Task: estimate the rMS-RPBEl result for Au4In4BiSb (space group P-3m1) (1 + 1 superlattice).
Answer: calculated Eg 0.00 eV